Simulation summary

We ran PET-OMat-S (machine-learned potential) on orthorhombic Hf8C5N (C222) and found that its bulk modulus is 198 GPa.